Calculations on Sc<sub>7</sub>Cu<sub>2</sub>Te<sub>2</sub> (Imm2) with r²SCAN (remark: the magnetic order is undecided) yield a net magnetic moment of 0.18 μB/atom. With r²SCAN, we obtain for a neutral La vacancy in La2Mg5Ag5 (Pmmm) a change of the net moment by a vacancy of 0.00 μB.